[r2SCAN+rVV10] HfO2:Gd (Pca2₁, 6.25% cation-site substitution, 1.56% of O sites vacant for charge balance), (001) film, in-plane biaxial strain -2%, a single quasi-random Hf30Gd2O63 configuration: Z*(Gd), mean = 4.06 e, Z*(Hf), mean = 5.18 e, Z*(O), mean = -2.60 e
[r2SCAN+rVV10] P21/c monoclinic phase of Hf0.5Zr0.5O2 with Gd dopants at 12.5% of cation sites and charge-neutralizing O vacancies at 3.12% of sites, 0 GPa, Hf14Zr14Gd4O62 quasirandom supercell, single configuration: Z*(Gd), mean = 3.99 e, Z*(Hf), mean = 5.12 e, Z*(Zr), mean = 5.19 e, Z*(O), mean = -2.59 e
[r2SCAN+rVV10] Gd,Ti-codoped m-HfO2 (P21/c), 6.25% Gd and 3.12% Ti per cation site, compensating V_O on 1.56% of O sites, 0 GPa, Hf29Gd2TiO63 quasirandom supercell, single configuration: Z*(Gd), mean = 3.99 e, Z*(Hf), mean = 5.12 e, Z*(Ti), mean = 4.63 e, Z*(O), mean = -2.56 e
[r2SCAN+rVV10] tetragonal P42/nmc HfO2 with Gd substituting 12.5% of the cation sites and charge-compensating vacancies on 3.12% of the O sites, epitaxial constraint: polar phase (001), biaxial strain -2%, orientation of lowest energy for this phase, 1 SQS, Hf28Gd4O62 (remark: the tetragonal cell is distorted, and is tetragonal only on average): Z*(Gd), mean = 4.03 e, Z*(Hf), mean = 5.20 e, Z*(O), mean = -2.61 e
[r2SCAN+rVV10] tetragonal P42/nmc Hf0.5Zr0.5O2 with Gd substituting 6.25% of the cation sites and charge-compensating vacancies on 1.56% of the O sites, epitaxial constraint: polar phase (111), biaxial strain +1%, orientation of lowest energy for this phase, 1 SQS, Hf15Zr15Gd2O63 (remark: the tetragonal cell is distorted, and is tetragonal only on average): Z*(Gd), mean = 4.03 e, Z*(Hf), mean = 5.20 e, Z*(Zr), mean = 5.38 e, Z*(O), mean = -2.65 e
[r2SCAN+rVV10] tetragonal (P42/nmc) ZrO2 with Gd on 12.5% of the cation sites and Nb on 12.5% of the cation sites, stress-free, one quasi-random Zr24Gd4Nb4O64 cell: Z*(Gd), mean = 4.12 e, Z*(Zr), mean = 5.48 e, Z*(Nb), mean = 5.97 e, Z*(O), mean = -2.68 e
[r2SCAN+rVV10] orthorhombic Pca2_1 ZrO2 with Gd and Ga on 3.12% and 3.12% of the cation sites and compensating V_O on 1.56% of the O sites, 0 GPa, Zr30GdGaO63 quasirandom supercell, single configuration: Z*(Gd), mean = 4.07 e, Z*(Zr), mean = 5.35 e, Z*(Ga), mean = 3.44 e, Z*(O), mean = -2.67 e
[r2SCAN+rVV10] Gd,Si-codoped m-HfO2 (P21/c), 12.5% Gd and 6.25% Si per cation site, compensating V_O on 3.12% of O sites, 0 GPa, Hf26Gd4Si2O62 quasirandom supercell, single configuration: Z*(Gd), mean = 3.94 e, Z*(Hf), mean = 5.05 e, Z*(Si), mean = 3.75 e, Z*(O), mean = -2.49 e